Compound  Case  Functional  Remark  Onset of the O K-edge absorption (where the cross-section reaches 0.25 Mb) [eV]  Centroid of the O K-edge absorption (over 528 to 548 eV) [eV]  Peak energy of the O K-edge absorption (1st of 2 peaks) [eV]  Peak energy of the O K-edge absorption (2nd of 2 peaks) [eV]
amorphous InGaZnO4 generated with a cooling rate of 270 K/ps  O atom (neighbours Zn at 1.84 Å (which has 3 O), In at 2.09 Å (6 O), In at 2.11 Å (6 O); 3.0 Å from the defect) at an O vacancy (charge 0; the missing O was bonded to 1 In, 1 Ga and 2 Zn; nearest metals Ga at 1.7 Å, In at 1.8 Å, Zn at 2.5 Å, Zn at 2.6 Å and Ga at 3.4 Å), broadening of 1 eV, energy axis shifted so the ZnO peak matches experiment  LAK with a full core hole on r2SCAN geometries  such values missed their lab check; a learned potential made the glass  531.37  538.35  533.3  540.7